Simulation summary

formula, system, theory, remark, Ea from the adsorbed state [eV]
"θ-TaN(0001), with a full layer of NH in the places of the next N", "reaction N-H* + Hf(NMe2)4 → N-Hf(NMe2)3* + HNMe2 (Hf(NMe2)4 = tetrakis(dimethylamido)hafnium), 0.89 nm² cell", r2SCAN+rVV10, this method missed its lab check on barriers; a structure isn't fully relaxed; crowded by its periodic images; its electronic state is in doubt, 0.67
bare Ru(0001), "reaction C3H8N* + H2O → NMe3 + OH* at a full inhibitor layer of trimethylamine (bound by NMe3 → C3H8N* + ½ H2; 3.2 per nm²), 1.57 nm² cell", rev-vdW-DF2//r2SCAN+rVV10, r2SCAN+rVV10 missed its lab check on layers' densities and losses; includes a rearrangement of the surface, 0.98